DFT results

Li4Mg2AuGa (R3m)
functional: PBE
enthalpy of formation: -0.34 eV/atom

Ta3ZrNb2Sn2 (Pmm2)
functional: PET-MAD-S 1.6 (machine-learned potential)
V/N: 19.2 Å^3/atom

TiZrCN (P4/mmm)
functional: SevenNet-0 (machine-learned potential)
remark: without LO-TO splitting
highest-frequency Γ mode without LO–TO splitting: 511 cm-1

SnSO4 (Pnma), sheet, 2 layers
functional: LDA
energy of cleavage: 1.10 J/m²

Be2LaScO5 (#9)
functional: PBEsol
enthalpy of formation: -3.15 eV/atom

(100) NiZnAl4 surface (#97), 9.1-Å-thick slab
functional: r2SCAN
remark: doubtful: it includes the strain energy of another functional's geometry
surface energy γ: 1.18 J/m²

In4AsN3 (P-43m)
functional: PET-MAD-S 1.6 (machine-learned potential)
empirical Vickers hardness estimate: 6.253 GPa
longitudinal acoustic velocity (polycrystalline average): 4.963 km s⁻¹
transverse sound velocity vt of the polycrystalline aggregate: 2.519 km s⁻¹
θD^el: 318.8 K

half-Heusler NbCoSb (F-43m), Sn substituting for Sb, 1 in 8
functional: MACE-MPA-0 (machine-learned potential)
substitution energy: -0.19 eV

LaScTa2O8 (#82)
functional: SevenNet-l3i5+D3(BJ) (machine-learned potential)
stiffness matrix element C11: 171.0 GPa
stiffness matrix element C12: 180.9 GPa
stiffness matrix element C13: 84.97 GPa
stiffness matrix element C33: 180.3 GPa
stiffness matrix element C44: 12.78 GPa
largest normal-mode wavenumber at the simulation cell's Brillouin-zone center: 792.4 cm-1

(0001) dhcp cobalt surface, 6.0-Å-thick slab
functional: WC
magnetic moment: 1.64 μ_B/atom

Y2TaNbO8 (#3)
functional: MACE-MPA-0 (machine-learned potential)
Hill-averaged shear modulus GH: 61.53 GPa
VRH-averaged elastic modulus E: 160.7 GPa
largest normal-mode wavenumber at the simulation cell's Brillouin-zone center: 766.2 cm-1
Poisson's ratio (Hill): 0.306
longitudinal acoustic velocity (polycrystalline average): 5.904 km s⁻¹
transverse sound velocity vt of the polycrystalline aggregate: 3.123 km s⁻¹

(11-20) In2PAs surface (#166), 5.9-Å-thick slab
functional: PBEsol
mean nearest-neighbor separation: 2.706 Å
slab thickness between the outermost nuclei: 3.885 Å
minimum interatomic distance: 2.675 Å

HfSiC2 (R3m), (11-20) surface, 4.9 Å film
functional: PBEsol
surface energy γ: 1.94 J/m²

tungsten mononitride (WN) (#186), (10-10) surface, 10.1-Å-thick slab
functional: PBE
mean nearest-neighbor separation: 1.993 Å
slab thickness between the outermost nuclei: 8.755 Å
minimum interatomic distance: 1.957 Å

Hf3VSe8 (#12)
functional: PBE+D3(BJ)
remark: doubtful
lattice parameter a: 12.05 Å
b: 7.226 Å
c-axis length: 8.682 Å
crystal density: 7.421 g cm⁻³
mean nearest-neighbor separation: 2.587 Å
interaxial angle β in the conventional cell: 133.9 °

VCoSi (Pnma), (100) surface, 11.8 Å film
functional: BLYP
electronic density of states near the Fermi level (within about 0.2 eV): 0.749 states/eV per atom

K2Li8TaNbO10 (#1)
functional: vdW-DF2
remark: doubtful
harmonic average of the effective mass of holes over crystal directions: 2.683 m0

β-silicon nitride (#176), S-on-N substitution (S_N) (site 2 of 2), sublattice concentration 1/16
functional: LDA
remark: doubtful
total spin moment ms of the cell: 0.007 μ_B
largest local magnetic moment (spin contribution): 0.001 μ_B

TaSe2, neutral Ta vacancy in a sheet, 36-atom cell
functional: PBE
work function: 4.86 eV

WC-type molybdenum phosphide
functional: PBEsol
enthalpy of formation: -0.77 eV/atom

InSbTe3 (#160), freestanding sheet, layer count 2
functional: PBE+D3(BJ)
mean nearest-neighbor separation: 2.980 Å
vertical height h between the lowest and highest atoms: 16.92 Å
average spacing between adjacent layers: 9.810 Å

In2GeSiO7 (Cm), neutral H interstitial, 33-atom cell
functional: PBEsol
greatest distance moved by any host atom: 0.890 Å

Ga4Al3As7 (Cm), neutral Al-on-As antisite (site 3 of 7), 42-atom cell, from the pure elements
functional: LDA
remark: doubtful: it includes the strain energy of another functional's geometry
ΔEf: 2.86 eV

(110) RuCuAl2 surface (#123), 8.5-Å-thick slab
functional: MACE-MPA-0 (machine-learned potential)
surface energy γ: 1.59 J/m²